{"compound": "Ir (iridium)", "space_group": "Fm-3m, cubic", "system": "Si impurity on the (111) surface, (332) vicinal, no reconstruction, step B (close-packed, triangular microfacet), 12.5 Å terraces, 1 Si/8.1 Å of step", "method": "r2SCAN+rVV10 on rescaled PBEsol geometries", "remark": "this method missed its lab check", "step binding energy (most stable step site vs. most stable terrace site, positive if the step is favored) [eV]": 0.74, "change in step formation energy per unit length when Si moves from a terrace site to a step site [meV/Å]": -91, "log10 of the step-to-terrace site occupancy ratio (most stable site of each, dilute Boltzmann estimate at 25 °C)": 12.5, "log10 of the step-to-terrace site occupancy ratio (most stable site of each, dilute Boltzmann estimate at 200 °C)": 7.9, "log10 of the step-to-terrace site occupancy ratio (most stable site of each, dilute Boltzmann estimate at 400 °C)": 5.5}
{"compound": "Co (cobalt metal)", "space_group": "Fm-3m, cubic", "system": "atomic F adsorbate on the (111)-oriented surface, (332) vicinal, no reconstruction, step B (close-packed, triangular microfacet), 11.3 Å terraces, 1 F/7.3 Å of step", "method": "RPBE on rescaled PBEsol geometries", "remark": "the same calculation in r2SCAN+rVV10 missed its lab check", "step binding energy (most stable step site vs. most stable terrace site, positive if the step is favored) [eV]": 0.56, "change in step formation energy per unit length when F moves from a terrace site to a step site [meV/Å]": -75, "log10 of the step-to-terrace site occupancy ratio (most stable site of each, dilute Boltzmann estimate at 25 °C)": 9.5, "log10 of the step-to-terrace site occupancy ratio (most stable site of each, dilute Boltzmann estimate at 200 °C)": 6.0, "log10 of the step-to-terrace site occupancy ratio (most stable site of each, dilute Boltzmann estimate at 400 °C)": 4.2}
{"compound": "Cu (copper)", "space_group": "Fm-3m, cubic", "system": "Ga impurity on the (111) surface, (332) vicinal, no reconstruction, step B (close-packed, triangular microfacet), 11.7 Å terraces, 1 Ga/7.6 Å of step", "method": "RPBE on rescaled PBEsol geometries", "remark": "the same calculation in r2SCAN+rVV10 missed its lab check; sensitive to the k-mesh; the binding is too near zero to tell its sign", "step binding energy (most stable step site vs. most stable terrace site, positive if the step is favored) [eV]": 0.04, "change in step formation energy per unit length when Ga moves from a terrace site to a step site [meV/Å]": -5, "log10 of the step-to-terrace site occupancy ratio (most stable site of each, dilute Boltzmann estimate at 25 °C)": 0.6, "log10 of the step-to-terrace site occupancy ratio (most stable site of each, dilute Boltzmann estimate at 200 °C)": 0.4, "log10 of the step-to-terrace site occupancy ratio (most stable site of each, dilute Boltzmann estimate at 400 °C)": 0.3}
{"compound": "NiAl", "space_group": "Pm-3m", "system": "adsorbed atomic C on the (110) surface, unreconstructed, with the step along [1-11], on the vicinal (5 4 -1) surface with terraces 10.5 Å wide, one C per 9.9 Å of step", "method": "r2SCAN+rVV10 on rescaled PBEsol geometries", "remark": "this method missed its lab check", "step binding energy (most stable step site vs. most stable terrace site, positive if the step is favored) [eV]": -0.14, "change in step formation energy per unit length when C moves from a terrace site to a step site [meV/Å]": 15, "log10 of the step-to-terrace site occupancy ratio (most stable site of each, dilute Boltzmann estimate at 25 °C)": -2.4, "log10 of the step-to-terrace site occupancy ratio (most stable site of each, dilute Boltzmann estimate at 200 °C)": -1.5, "log10 of the step-to-terrace site occupancy ratio (most stable site of each, dilute Boltzmann estimate at 400 °C)": -1.1}